Calculations on AlPSe4 (space group I222) with r2SCAN+rVV10 yield a mean atoms-in-molecules (AIM) charge on Al of 2.24 e, a mean atoms-in-molecules (AIM) charge on P of 0.51 e and a mean atoms-in-molecules (AIM) charge on Se of -0.69 e.
With r2SCAN, we obtain for Ti15Si9C (space group P63mc) a mean atoms-in-molecules (AIM) charge on Ti of 1.21 e, a mean atoms-in-molecules (AIM) charge on Si of -1.79 e and a mean atoms-in-molecules (AIM) charge on C of -1.99 e.
Calculations on Bi14Rh3 (space group Fddd) with r2SCAN+rVV10 yield a mean atoms-in-molecules (AIM) charge on Rh of -0.62 e and a mean atoms-in-molecules (AIM) charge on Bi of 0.13 e.
Calculations on AuCsAsS3 (space group C2/m) with r2SCAN+rVV10 yield a mean atoms-in-molecules (AIM) charge on Cs of 0.83 e, a mean atoms-in-molecules (AIM) charge on Au of 0.11 e, a mean atoms-in-molecules (AIM) charge on As of 0.91 e and a mean atoms-in-molecules (AIM) charge on S of -0.62 e.
With r2SCAN+U, we obtain for ZnCoO(PO4) (space group P-1) a mean atoms-in-molecules (AIM) charge on Zn of 1.41 e, a mean atoms-in-molecules (AIM) charge on Co of 1.81 e, a mean atoms-in-molecules (AIM) charge on P of 3.87 e and a mean atoms-in-molecules (AIM) charge on O of -1.42 e.
With r2SCAN, we obtain for VSc3C4 (space group Immm) a mean atoms-in-molecules (AIM) charge on Sc of 1.63 e, a mean atoms-in-molecules (AIM) charge on V of 0.78 e and a mean atoms-in-molecules (AIM) charge on C of -1.42 e.
Calculations on Mo6CsSe7 (space group R-3) with r2SCAN yield a mean atoms-in-molecules (AIM) charge on Cs of 0.84 e, a mean atoms-in-molecules (AIM) charge on Mo of 0.77 e and a mean atoms-in-molecules (AIM) charge on Se of -0.78 e.
Calculations on CuAgK2Cl5 (space group Cmc21) with r2SCAN+U+rVV10 yield a mean atoms-in-molecules (AIM) charge on K of 0.85 e, a mean atoms-in-molecules (AIM) charge on Ag of 0.71 e, a mean atoms-in-molecules (AIM) charge on Cu of 0.87 e and a mean atoms-in-molecules (AIM) charge on Cl of -0.66 e.
With r2SCAN, we obtain for Mg4In5Ga (space group P4/mmm) a mean atoms-in-molecules (AIM) charge on Mg of 1.42 e, a mean atoms-in-molecules (AIM) charge on In of -1.11 e and a mean atoms-in-molecules (AIM) charge on Ga of -0.11 e.
Calculations on Pd2Ni2Ti3As4 (space group Pm) with r2SCAN yield a mean atoms-in-molecules (AIM) charge on Ti of 1.46 e, a mean atoms-in-molecules (AIM) charge on Ni of -0.11 e, a mean atoms-in-molecules (AIM) charge on Pd of -0.44 e and a mean atoms-in-molecules (AIM) charge on As of -0.81 e.
Calculations on Mo15Se19 (space group P63/m) with r2SCAN yield a mean atoms-in-molecules (AIM) charge on Mo of 0.84 e and a mean atoms-in-molecules (AIM) charge on Se of -0.66 e.
With r2SCAN+rVV10, we obtain for CsNbS4 (space group C2/c) a mean atoms-in-molecules (AIM) charge on Cs of 0.84 e, a mean atoms-in-molecules (AIM) charge on Nb of 1.99 e and a mean atoms-in-molecules (AIM) charge on S of -0.71 e.
Calculations on CsKNiC4N4 (space group C2/c) with r2SCAN yield a mean atoms-in-molecules (AIM) charge on Cs of 0.91 e, a mean atoms-in-molecules (AIM) charge on K of 0.89 e, a mean atoms-in-molecules (AIM) charge on Ni of 0.77 e, a mean atoms-in-molecules (AIM) charge on C of 0.82 e and a mean atoms-in-molecules (AIM) charge on N of -1.46 e.
Calculations on PrNi2Si2 (space group I4/mmm) with r2SCAN yield a mean atoms-in-molecules (AIM) charge on Pr of 1.56 e, a mean atoms-in-molecules (AIM) charge on Ni of -0.53 e and a mean atoms-in-molecules (AIM) charge on Si of -0.25 e.
Calculations on ZnVMg14 (space group P-6m2) with r2SCAN yield a mean atoms-in-molecules (AIM) charge on V of -4.54 e and a mean atoms-in-molecules (AIM) charge on Zn of -2.42 e.
Calculations on IrU3Rb2O12 (space group R-3m) with r2SCAN yield a mean atoms-in-molecules (AIM) charge on Rb of 0.93 e, a mean atoms-in-molecules (AIM) charge on U of 3.01 e, a mean atoms-in-molecules (AIM) charge on Ir of 2.00 e and a mean atoms-in-molecules (AIM) charge on O of -1.07 e.
With r2SCAN+rVV10, we obtain for Ag5TlTe4 (space group Immm) a mean atoms-in-molecules (AIM) charge on Tl of 0.46 e, a mean atoms-in-molecules (AIM) charge on Ag of 0.18 e and a mean atoms-in-molecules (AIM) charge on Te of -0.34 e.
Calculations on InKCl2 (space group P4/mmm) with r2SCAN+rVV10 yield a mean atoms-in-molecules (AIM) charge on K of 0.86 e, a mean atoms-in-molecules (AIM) charge on In of 0.76 e and a mean atoms-in-molecules (AIM) charge on Cl of -0.81 e.
With r2SCAN, we obtain for PdIr4Y5 (space group P4/mmm) a mean atoms-in-molecules (AIM) charge on Y of 1.68 e, a mean atoms-in-molecules (AIM) charge on Ir of -1.76 e and a mean atoms-in-molecules (AIM) charge on Pd of -1.39 e.
Calculations on HoMg2Cu9 (space group P63/mmc) with r2SCAN yield a mean atoms-in-molecules (AIM) charge on Ho of 1.62 e, a mean atoms-in-molecules (AIM) charge on Mg of 1.55 e and a mean atoms-in-molecules (AIM) charge on Cu of -0.52 e.
With r2SCAN, we obtain for RbTlMoO4 (space group P21/m) a mean atoms-in-molecules (AIM) charge on Rb of 0.88 e, a mean atoms-in-molecules (AIM) charge on Tl of 0.78 e, a mean atoms-in-molecules (AIM) charge on Mo of 2.66 e and a mean atoms-in-molecules (AIM) charge on O of -1.08 e.
With r2SCAN, we obtain for KHAs2O6 (space group P21/c) a mean atoms-in-molecules (AIM) charge on K of 0.90 e, a mean atoms-in-molecules (AIM) charge on H of 0.64 e, a mean atoms-in-molecules (AIM) charge on As of 2.87 e and a mean atoms-in-molecules (AIM) charge on O of -1.21 e.
Calculations on InRu2Sc (space group P4/mmm) with r2SCAN yield a mean atoms-in-molecules (AIM) charge on Sc of 1.54 e, a mean atoms-in-molecules (AIM) charge on Ru of -0.92 e and a mean atoms-in-molecules (AIM) charge on In of 0.30 e.
With r2SCAN, we obtain for Al3Ti20Si9 (space group Pm) a mean atoms-in-molecules (AIM) charge on Ti of 1.07 e, a mean atoms-in-molecules (AIM) charge on Al of -1.28 e and a mean atoms-in-molecules (AIM) charge on Si of -1.96 e.
Calculations on Al3RhY2 (space group R-3m) with r2SCAN yield a mean atoms-in-molecules (AIM) charge on Y of 1.48 e, a mean atoms-in-molecules (AIM) charge on Rh of -2.50 e and a mean atoms-in-molecules (AIM) charge on Al of -0.15 e.
With r2SCAN+rVV10, we obtain for Fr8AmO6 (space group R-3) a mean atoms-in-molecules (AIM) charge on Fr of 0.73 e, a mean atoms-in-molecules (AIM) charge on Am of 2.27 e and a mean atoms-in-molecules (AIM) charge on O of -1.35 e.
Calculations on Hg2TlKCl8 (space group P-1) with r2SCAN+rVV10 yield a mean atoms-in-molecules (AIM) charge on K of 0.87 e, a mean atoms-in-molecules (AIM) charge on Tl of 1.38 e, a mean atoms-in-molecules (AIM) charge on Hg of 0.92 e and a mean atoms-in-molecules (AIM) charge on Cl of -0.51 e.
With r2SCAN, we obtain for Al10Si2O19 (space group Pm) a mean atoms-in-molecules (AIM) charge on Al of 2.58 e, a mean atoms-in-molecules (AIM) charge on Si of 3.33 e and a mean atoms-in-molecules (AIM) charge on O of -1.71 e.
With r2SCAN, we obtain for Ga2Pt2Pd (space group R-3m) a mean atoms-in-molecules (AIM) charge on Pd of -0.21 e, a mean atoms-in-molecules (AIM) charge on Pt of -0.71 e and a mean atoms-in-molecules (AIM) charge on Ga of 0.81 e.
Calculations on Pd9Sc2Sb (space group P4/mmm) with r2SCAN yield a mean atoms-in-molecules (AIM) charge on Sc of 1.67 e, a mean atoms-in-molecules (AIM) charge on Pd of -0.45 e and a mean atoms-in-molecules (AIM) charge on Sb of 0.68 e.
Calculations on ZnPtRh2 (space group Cm) with r2SCAN yield a mean atoms-in-molecules (AIM) charge on Rh of -0.06 e, a mean atoms-in-molecules (AIM) charge on Pt of -0.44 e and a mean atoms-in-molecules (AIM) charge on Zn of 0.57 e.
With r2SCAN+rVV10, we obtain for Ag2BaGeSe4 (space group I222) a mean atoms-in-molecules (AIM) charge on Ag of 0.29 e, a mean atoms-in-molecules (AIM) charge on Ba of 1.49 e, a mean atoms-in-molecules (AIM) charge on Ge of 1.04 e and a mean atoms-in-molecules (AIM) charge on Se of -0.78 e.